Computed values

[r2SCAN shifted to the HSE06 gap] Ce(CN2)Cl (space group #11): onset of direct absorption at 1 per μm = 4.29 eV, theoretical onset above band gap = 0.06 eV, onset of direct absorption at 10 per μm = 6.11 eV, direct absorption at 589 nm = 0.00 per μm, efficiency of an ideal solar cell 0.5 μm thick by direct absorption = 0.0 %
[r2SCAN+U shifted to the HSE06 gap] CoBO3 (space group #167): onset of direct absorption at 1 per μm = 3.57 eV, theoretical onset above band gap = 0.32 eV, onset of direct absorption at 10 per μm = 4.08 eV, direct absorption at 589 nm = 0.00 per μm, efficiency of an ideal solar cell 0.5 μm thick by direct absorption = 1.2 %
[r2SCAN+rVV10 shifted to the HSE06 gap] RbTl2BrF2 (space group #11): onset of direct absorption at 1 per μm = 4.13 eV, theoretical onset above band gap = 0.37 eV, onset of direct absorption at 10 per μm = 4.20 eV, direct absorption at 589 nm = 0.00 per μm, efficiency of an ideal solar cell 0.5 μm thick by direct absorption = 0.0 %
[r2SCAN shifted to the HSE06 gap] Ag2MgP2S6 (space group #15): onset of direct absorption at 1 per μm = 3.91 eV, theoretical onset above band gap = 0.37 eV, onset of direct absorption at 10 per μm = 4.13 eV, direct absorption at 589 nm = 0.00 per μm, efficiency of an ideal solar cell 0.5 μm thick by direct absorption = 0.2 %
[r2SCAN shifted to the HSE06 gap] BaLa2MgO5 (space group Immm): onset of direct absorption at 1 per μm = 4.53 eV, theoretical onset above band gap = 0.50 eV, onset of direct absorption at 10 per μm = 5.17 eV, direct absorption at 589 nm = 0.00 per μm, efficiency of an ideal solar cell 0.5 μm thick by direct absorption = 0.0 %
[r2SCAN shifted to the HSE06 gap] disodium disilicate (space group #14): onset of direct absorption at 1 per μm = 6.68 eV, theoretical onset above band gap = 0.35 eV, onset of direct absorption at 10 per μm = 8.03 eV, direct absorption at 589 nm = 0.00 per μm, efficiency of an ideal solar cell 0.5 μm thick by direct absorption = 0.0 %
[r2SCAN shifted to the HSE06 gap] DyGaO3 (space group Pnma) (remark: 4f levels left out): onset of direct absorption at 1 per μm = 5.85 eV, theoretical onset above band gap = 0.05 eV, onset of direct absorption at 10 per μm = 6.40 eV, direct absorption at 589 nm = 0.00 per μm, efficiency of an ideal solar cell 0.5 μm thick by direct absorption = 0.0 %
[r2SCAN+rVV10 shifted to the HSE06 gap] C12H14CaN2O8 (space group #12): onset of direct absorption at 1 per μm = 4.42 eV, theoretical onset above band gap = 0.44 eV, onset of direct absorption at 10 per μm = 4.59 eV, direct absorption at 589 nm = 0.00 per μm, efficiency of an ideal solar cell 0.5 μm thick by direct absorption = 0.0 %
[r2SCAN+U shifted to the HSE06 gap] ZnNiGe2O6 (space group C2/c): onset of direct absorption at 1 per μm = 4.39 eV, theoretical onset above band gap = 0.70 eV, onset of direct absorption at 10 per μm = 5.25 eV, direct absorption at 589 nm = 0.00 per μm, efficiency of an ideal solar cell 0.5 μm thick by direct absorption = 0.0 %
[r2SCAN+rVV10 shifted to the HSE06 gap] C6H6CdINO3 (space group #2): onset of direct absorption at 1 per μm = 4.41 eV, theoretical onset above band gap = 0.14 eV, onset of direct absorption at 10 per μm = 4.80 eV, direct absorption at 589 nm = 0.00 per μm, efficiency of an ideal solar cell 0.5 μm thick by direct absorption = 0.0 %
[r2SCAN+U shifted to the HSE06 gap] MgFeCrO4 (space group #91): onset of direct absorption at 1 per μm = 3.24 eV, theoretical onset above band gap = 0.13 eV, onset of direct absorption at 10 per μm = 3.72 eV, direct absorption at 589 nm = 0.00 per μm, efficiency of an ideal solar cell 0.5 μm thick by direct absorption = 2.6 %
[r2SCAN shifted to the HSE06 gap] ZnAu2O4 (space group #88): onset of direct absorption at 1 per μm = 3.02 eV, theoretical onset above band gap = 0.20 eV, onset of direct absorption at 10 per μm = 3.13 eV, direct absorption at 589 nm = 0.00 per μm, efficiency of an ideal solar cell 0.5 μm thick by direct absorption = 4.7 %
[r2SCAN shifted to the HSE06 gap] GaAlS3 (space group #9): onset of direct absorption at 1 per μm = 3.48 eV, theoretical onset above band gap = 0.12 eV, onset of direct absorption at 10 per μm = 4.56 eV, direct absorption at 589 nm = 0.00 per μm, efficiency of an ideal solar cell 0.5 μm thick by direct absorption = 1.4 %
[r2SCAN shifted to the HSE06 gap] tetragonal samarium orthovanadate (space group #141) (remark: 4f levels left out): onset of direct absorption at 1 per μm = 4.83 eV, theoretical onset above band gap = 0.32 eV, onset of direct absorption at 10 per μm = 5.24 eV, direct absorption at 589 nm = 0.00 per μm, efficiency of an ideal solar cell 0.5 μm thick by direct absorption = 0.0 %
[r2SCAN+U shifted to the HSE06 gap] Mn2HfF8 (space group #12): onset of direct absorption at 1 per μm = 6.37 eV, theoretical onset above band gap = 0.56 eV, onset of direct absorption at 10 per μm = 7.71 eV, direct absorption at 589 nm = 0.00 per μm, efficiency of an ideal solar cell 0.5 μm thick by direct absorption = 0.0 %
[r2SCAN+U shifted to the HSE06 gap] Li4FeSbO6 (space group #5): onset of direct absorption at 1 per μm = 3.93 eV, theoretical onset above band gap = 0.11 eV, onset of direct absorption at 10 per μm = 4.83 eV, direct absorption at 589 nm = 0.00 per μm, efficiency of an ideal solar cell 0.5 μm thick by direct absorption = 0.1 %
[r2SCAN+rVV10 shifted to the HSE06 gap] BaSrS2 (space group #129): onset of direct absorption at 1 per μm = 3.30 eV, theoretical onset above band gap = 0.13 eV, onset of direct absorption at 10 per μm = 3.79 eV, direct absorption at 589 nm = 0.00 per μm, efficiency of an ideal solar cell 0.5 μm thick by direct absorption = 2.2 %
[r2SCAN+rVV10 shifted to the HSE06 gap] Ba3LaBiS6 (space group R-3c): onset of direct absorption at 1 per μm = 3.11 eV, theoretical onset above band gap = 0.30 eV, onset of direct absorption at 10 per μm = 3.67 eV, direct absorption at 589 nm = 0.00 per μm, efficiency of an ideal solar cell 0.5 μm thick by direct absorption = 3.3 %
[r2SCAN shifted to the HSE06 gap] TlLa2IO8 (space group #12): onset of direct absorption at 1 per μm = 4.12 eV, theoretical onset above band gap = 1.00 eV, onset of direct absorption at 10 per μm = 4.58 eV, direct absorption at 589 nm = 0.00 per μm, efficiency of an ideal solar cell 0.5 μm thick by direct absorption = 0.1 %
[r2SCAN shifted to the HSE06 gap] Cu2PdF6 (space group #15): onset of direct absorption at 1 per μm = 2.97 eV, theoretical onset above band gap = 0.03 eV, onset of direct absorption at 10 per μm = 3.04 eV, direct absorption at 589 nm = 0.00 per μm, efficiency of an ideal solar cell 0.5 μm thick by direct absorption = 5.0 %
[r2SCAN+rVV10 shifted to the HSE06 gap] TaHS2 (space group #160): onset of direct absorption at 1 per μm = 2.91 eV, theoretical onset above band gap = 0.17 eV, onset of direct absorption at 10 per μm = 3.43 eV, direct absorption at 589 nm = 0.00 per μm, efficiency of an ideal solar cell 0.5 μm thick by direct absorption = 5.2 %
[r2SCAN+rVV10 shifted to the HSE06 gap] CsInP2S7 (space group #5): onset of direct absorption at 1 per μm = 3.37 eV, theoretical onset above band gap = 0.22 eV, onset of direct absorption at 10 per μm = 3.60 eV, direct absorption at 589 nm = 0.00 per μm, efficiency of an ideal solar cell 0.5 μm thick by direct absorption = 2.2 %
[r2SCAN shifted to the HSE06 gap] aluminum orthovanadate (space group #186): onset of direct absorption at 1 per μm = 4.96 eV, theoretical onset above band gap = 0.00 eV, onset of direct absorption at 10 per μm = 5.09 eV, direct absorption at 589 nm = 0.00 per μm, efficiency of an ideal solar cell 0.5 μm thick by direct absorption = 0.0 %
[r2SCAN+rVV10 shifted to the HSE06 gap] antimony(V) fluoride (space group #87): onset of direct absorption at 1 per μm = 6.61 eV, theoretical onset above band gap = 0.36 eV, onset of direct absorption at 10 per μm = 6.93 eV, direct absorption at 589 nm = 0.00 per μm, efficiency of an ideal solar cell 0.5 μm thick by direct absorption = 0.0 %
[r2SCAN shifted to the HSE06 gap] Bi6MgO4(AsO4)4 (space group #2): onset of direct absorption at 1 per μm = 4.84 eV, theoretical onset above band gap = 0.13 eV, onset of direct absorption at 10 per μm = 5.22 eV, direct absorption at 589 nm = 0.00 per μm, efficiency of an ideal solar cell 0.5 μm thick by direct absorption = 0.0 %
[r2SCAN+U shifted to the HSE06 gap] dirubidium uranium hexafluoride (space group #71): onset of direct absorption at 1 per μm = 4.71 eV, theoretical onset above band gap = 1.19 eV, onset of direct absorption at 10 per μm = 7.11 eV, direct absorption at 589 nm = 0.00 per μm, efficiency of an ideal solar cell 0.5 μm thick by direct absorption = 0.0 %
[r2SCAN shifted to the HSE06 gap] SrNb4O11 (space group P6322): onset of direct absorption at 1 per μm = 4.34 eV, theoretical onset above band gap = 0.14 eV, onset of direct absorption at 10 per μm = 4.58 eV, direct absorption at 589 nm = 0.00 per μm, efficiency of an ideal solar cell 0.5 μm thick by direct absorption = 0.0 %
[r2SCAN+rVV10 shifted to the HSE06 gap] C22H14O3 (space group #2): onset of direct absorption at 1 per μm = 3.77 eV, theoretical onset above band gap = 0.03 eV, onset of direct absorption at 10 per μm = 3.77 eV, direct absorption at 589 nm = 0.00 per μm, efficiency of an ideal solar cell 0.5 μm thick by direct absorption = 0.3 %
[r2SCAN+rVV10 shifted to the HSE06 gap] C8H20Br2N2 (space group #14): onset of direct absorption at 1 per μm = 6.27 eV, theoretical onset above band gap = 0.06 eV, onset of direct absorption at 10 per μm = 6.43 eV, direct absorption at 589 nm = 0.00 per μm, efficiency of an ideal solar cell 0.5 μm thick by direct absorption = 0.0 %
[r2SCAN+U shifted to the HSE06 gap] NaMnMoF6 (space group P-31c): onset of direct absorption at 1 per μm = 5.34 eV, theoretical onset above band gap = 0.97 eV, onset of direct absorption at 10 per μm = 8.36 eV, direct absorption at 589 nm = 0.00 per μm, efficiency of an ideal solar cell 0.5 μm thick by direct absorption = 0.0 %
[r2SCAN shifted to the HSE06 gap] K3CdH5 (space group I4/mcm): onset of direct absorption at 1 per μm = 4.61 eV, theoretical onset above band gap = 0.04 eV, onset of direct absorption at 10 per μm = 5.17 eV, direct absorption at 589 nm = 0.00 per μm, efficiency of an ideal solar cell 0.5 μm thick by direct absorption = 0.0 %
[r2SCAN shifted to the HSE06 gap + spin-orbit coupling] lead fluoride sulfate (space group #15): onset of direct absorption at 1 per μm = 4.66 eV, theoretical onset above band gap = 0.13 eV, onset of direct absorption at 10 per μm = 5.05 eV, direct absorption at 589 nm = 0.00 per μm, efficiency of an ideal solar cell 0.5 μm thick by direct absorption = 0.0 %